When a surface N atom (bonded to 2 Si, and to B of the adsorbate; level with the adsorbate-free surface's top heavy atom) beside reacted BCl3 (split into BCl2 (on N) and Cl (on Si)) on adsorbate-free β-Si3N4(10-10) (coverage 0.76 per nm²) is calculated with r²SCAN+rVV10 (remark: other products may be lower), the smallest bond length d(N–Si) is 1.73 Å, the maximum N–Si bond length is 1.75 Å and the distance from surface N to the bonded B atom of the adsorbate is 1.42 Å.